{"compound": "Ni3Ga4", "space_group": "C2/m", "method": "WC", "near-Fermi-level density of states (DOS, window half-width ≈ 0.2 eV) [states/eV per atom]": 0.473}
{"compound": "Al3AsSb2", "space_group": "P3m1", "method": "DFT (PBEsol)", "a-axis length [Å]": 4.241, "unit cell dimension c [Å]": 10.40}
{"compound": "3C-silicon carbide", "method": "r2SCAN meta-GGA", "max. Γ phonon freq. (computed cell) [cm-1]": 833.1}
{"compound": "InAl2BSb4", "space_group": "R3m", "system": "Si substituting for B, 1 in 4", "method": "PET-MAD-S 1.6 (machine-learned potential)", "substitution energy [eV]": -1.42}
{"compound": "alpha-Bi2Pd(010) surface", "system": "6.4 Å slab", "method": "r2SCAN meta-GGA", "workfunction [eV]": 4.20}
{"compound": "SnHf2SiO8", "space_group": "Pmmm", "method": "SevenNet-l3i5 (machine-learned potential)", "Hill shear modulus [GPa]": 97.04, "modulus of elasticity (Hill average) [GPa]": 254.4, "max. Γ phonon freq. (computed cell) [cm-1]": 855.7, "ν_VRH": 0.311, "v_L (polycrystal) [km/s]": 6.858, "transverse sound velocity v_t of the polycrystalline aggregate [km/s]": 3.593}
{"compound": "hcp Pd", "space_group": "P63/mmc", "system": "(10-10) surface, 11.8 Å film", "method": "r2SCAN meta-GGA", "remark": "doubtful", "workfunction [eV]": 5.16, "experiment": "Pd (Fm-3m): work function = 5 eV (polycrystal, preferred literature value)"}
{"compound": "PtCuSn2", "space_group": "P-6m2", "system": "neutral Sn-site vacancy (VSn) (next to 6 Pt), cell size N_atoms = 32", "method": "DFT (PBEsol)", "near-Fermi-level density of states (DOS, window half-width ≈ 0.4 eV) [states/eV per atom]": 0.406}
{"compound": "beryllium iodide", "space_group": "C2/c", "method": "PBEsol0", "calculated maximum gap around the Fermi energy [eV]": 5.399, "calculated electronic gap between occupied and empty levels [eV]": 5.399}
{"compound": "rutile stannic oxide(100) surface", "system": "9.7 Å slab", "method": "HSE06@PBE", "calculated electronic band gap [eV]": 2.97, "experiment": "SnO2 (P42/mnm): band gap = 3.6 eV (n-type)"}
{"compound": "Ga2SeS", "system": "nanosheet", "method": "DFT (PBE)", "average two-dimensional elastic modulus E_2D [N/m]": 70.66}
{"compound": "SrZrPd2Sb2", "space_group": "R3m", "system": "neutral Zr antisite on the Sb site (ZrSb) (3-fold site), cell size N_atoms = 24", "method": "DFT (PBEsol)", "remark": "doubtful: the moment doesn't fit the electron count, so bands are partly filled on this k-mesh", "net spin magnetization integrated over the cell [Bohr magnetons]": 0.788, "maximum atom-resolved spin moment [Bohr magnetons]": 0.146}